Calculated properties

PdPt₃Te₇Se (space group #1) / LDA (remark: doubtful: it includes the strain energy of another functional's geometry) / energy of mixing from PdPt3Se8 and PdPt3Te8 in the R-3 structure: 7.918 meV/atom
PdPt3Te3Se5 (space group R3) / PBEsol / energy of mixing from PdPt3Se8 and PdPt3Te8 in the R-3 structure: -0.363 meV/atom / Poisson's ratio (Hill average): 0.370 / longitudinal speed of sound in a polycrystal: 4.002 km/s / transverse speed of sound in a polycrystal: 1.820 km/s / elastic Debye temperature: 221.6 K